Calculated properties

Crystal  Symmetry  Case  Method  Remark  Result
AuZnGe(110) surface  #216  film 8.6 angstroms in thickness  DFT-HSE06  -  workfunction 4.55 eV
Mn3Au4  I4/mmm  -  PET-OMat-S (machine-learned potential)  not the ground state  bulk modulus B 100 GPa
Cd3SSeTe  Imm2  (100) surface, 6.5 Å film  HSE06@PBE  -  calculated Eg^dir 1.954 eV
BaHfAs2  #194  V_Ba (q = 0) center, 32-atom cell, μi = μi(pure element)  DFT-HSE06  doubtful: it includes the strain energy of another functional's geometry  ΔEf 3.82 eV